Computed values

We ran HSE06+D4 on GaCuSiO4 (No. 9) (under biaxial strain of +1.5% in the (001) plane) and found that its calculated energy band gap is 1.80 eV.